Computed values

Al₃InN₄ (Pm3̄m), lead incorporated on the indium sublattice, 1/4 substitution
functional: PET-OMat-S (machine-learned potential)
ΔE_sub: 3.34 eV